Crystal	Symmetry	Case	Functional	Remark	Result
SiGe on Si2Ge5Sn at −0.6% strain	-	-	VASP (LAK)	positive if it keeps its carrier in the second material	ΔEv 0.190 eV; conduction band edge discontinuity at the interface -0.0448 eV
AcAl2	P6/mmm	-	DFT (r2SCAN)	-	magnetic moment 0.0 μB per atom
Cu2I3Li	Cmc2_1	hydrogen interstitial	r2SCAN+rVV10, against HSE06's band edges	-	EC − ED 3.22 eV; Hi acceptor level above the VBM 1.17 eV; depth ΔE of the deepest defect level from the closer of Ec and Ev 1.17 eV
ClO4Sb2Y	P4/mmm	-	r2SCAN+rVV10	-	crystallographic density Dx 5.83 g/cm^3; E_hull (compound itself excluded from the hull) 19 meV per atom; energy of cohesion 5.11 eV per atom
LiY2Rh3	R-3m	(11-20) surface	DFT (r2SCAN)	-	surface energy γ 1.5 J/m^2
CeNiSi (11-20) surface	P6_3/mmc	-	RPBE	-	adsorption energy of intact N2 (RPBE) -0.41 eV
ThCr2Si2-type BaCu2S2 (001) surface	-	-	r2SCAN+rVV10	-	surface energy γ 0.8 J/m^2
GaGe14O32V	Cmmm	-	r2SCAN+rVV10	-	magnetic moment 0.0 μB per atom